DFT results

| crystal | symmetry | functional | result |
|---|---|---|---|
| ordered BeSe0.25S0.75 | P-43m, #215 | PBE+D4 | relative permittivity εr (electronic contribution, averaged over directions) 5.460; direction-averaged n(0) 2.337; Δn (ne − no) 0.000 |
| Cs2PtCl3Br3 | R3m, #160 | r2SCAN+D3(BJ) | relative permittivity εr (electronic contribution, averaged over directions) 3.053 |